Calculations on an interstitial Al in PSG, P/Si = 0.125 (mean over cells' lowest sites) with DFT (r2SCAN) (remark: not checked against measurements; the glass is a bond-switching model) yield a transition level ε(+3/+1) measured from the VBM of 0.83 eV.

With hybrid DFT (HSE06), we obtain for the (V_Zr–H_i) defect complex in HZO in Pc (an ordered alloy, in its lowest form at each charge) (remark: not checked against measurements) a transition level ε(−1/−3) measured from the VBM of 1.71 eV, a pressure dependence of the (-1/-3) level above E_V, d(E_T − E_V)/dP of 7 meV/GPa and a pressure dependence of the (-1/-3) level depth below E_C, d(E_C − E_T)/dP of 4 meV/GPa.

With r2SCAN with HSE06 band edges, we obtain for W_Al in Al7ScN8 in Cm (an ordered alloy, on the 2a site with 4 N neighbours at a mean 1.91 Å) (remark: spin-orbit coupling matters here, and is left out; less sure for a partly filled d or f shell; an unsure finite-size correction; the host's gap may be too narrow) a transition level ε(+3/+2) measured from the VBM of 1.78 eV and a transition level ε(+3/+2) measured down from the CBM of 3.57 eV.

Calculations on Ga_Ge in GeSi3 in P-4m2 (an ordered alloy) with hybrid DFT (HSE06) (remark: may be too deep; this method missed its lab check) yield a transition level ε(0/−1) measured from the VBM of 0.19 eV and a transition level ε(0/−1) measured down from the CBM of 0.74 eV.

With r2SCAN+rVV10, we obtain for an adatom of Cl on free-standing monolayer SnS (puckered) (remark: such values missed their lab check) a transition level ε(+1/−1) measured from the VBM of 0.60 eV, a transition level ε(+1/−1) measured down from the CBM of 1.27 eV and a CTL (+1/-1) w.r.t. vacuum of -4.35 eV.

Calculations on H_N in Al7GaN8 in Cm (an ordered alloy, on the 4b site with 3 Al + 1 Ga neighbours at a mean 1.90 Å) with r2SCAN with HSE06 band edges (remark: the host's gap may be too narrow) yield a transition level ε(+2/0) measured from the VBM of 2.94 eV, a transition level ε(+2/0) measured down from the CBM of 2.29 eV, a transition level ε(0/−1) measured from the VBM of 4.47 eV and a transition level ε(0/−1) measured down from the CBM of 0.76 eV.

Calculations on Ru_i in rhombohedral yttrium oxyfluoride in R-3m with hybrid DFT (HSE06) (remark: a lower state may be missing; less sure for a partly filled d or f shell; the host's gap may be too narrow; this method missed its lab check) yield a transition level ε(+3/+2) measured from the VBM of 1.98 eV, a transition level ε(+3/+2) measured down from the CBM of 4.65 eV, a transition level ε(+2/+1) measured from the VBM of 4.01 eV, a transition level ε(+2/+1) measured down from the CBM of 2.62 eV, a transition level ε(+1/0) measured from the VBM of 4.66 eV and a transition level ε(+1/0) measured down from the CBM of 1.97 eV.

Calculations on P_Ga in wurtzite gallium nitride with DD-RSH-CAM + a hydrogenic model with r2SCAN's band mass yield a transition level ε(+2/+1) measured from the VBM of 3.52 eV, a transition level ε(+2/+1) measured down from the CBM of 0.11 eV, a transition level ε(+1/0) measured from the VBM of 3.61 eV and a transition level ε(+1/0) measured down from the CBM of 0.03 eV.

With hybrid DFT (HSE06), we obtain for Ni_i in hexagonal lanthanum oxide in P-3m1 (remark: a lower state may be missing; less sure for a partly filled d or f shell; r2SCAN misplaces the host's 4f levels; a charge may not be stable; the carriers may be the host's own; the host's gap may be too narrow; this method missed its lab check) a transition level ε(+4/+3) measured from the VBM of 0.20 eV and a transition level ε(+4/+3) measured down from the CBM of 5.07 eV.

Calculations on an extra Cu atom in amorphous La2O3 (mean over cells' lowest sites) with DFT (r2SCAN) (remark: not checked against measurements; a learned potential made the glass) yield a transition level ε(+2/+1) measured from the VBM of 0.50 eV.

Calculations on Y on Ta's site in ferroelectric LiTaO3 in R3c with hybrid DFT (HSE06) (remark: the host's gap is unsure) yield a transition level ε(+4/+3) measured from the VBM of 0.46 eV, a transition level ε(+4/+3) measured down from the CBM of 5.03 eV, a transition level ε(+3/+2) measured from the VBM of 0.89 eV, a transition level ε(+3/+2) measured down from the CBM of 4.60 eV, a transition level ε(+2/−2) measured from the VBM of 1.33 eV and a transition level ε(+2/−2) measured down from the CBM of 4.16 eV.

Calculations on an added indium atom in amorphous SiO2 of normal density made by bond switching (mean over cells' lowest sites) with HSE06 on r2SCAN geometries (remark: not checked against measurements; the glass is a bond-switching model) yield a transition level ε(+3/+1) measured from the VBM of 0.61 eV and a transition level ε(+1/0) measured from the VBM of 5.89 eV.